{"formula": "InGa5AlSb7", "sg": "R3m", "xc": "DFT (r2SCAN)", "remark": "doubtful: the gap is so narrow that the bands may be inverted", "mean electron effective mass [m_e]": 0.02}
{"formula": "CaBiSe3", "sg": "C2/m", "xc": "DFT (LDA)", "mean electron effective mass [m_e]": 0.38}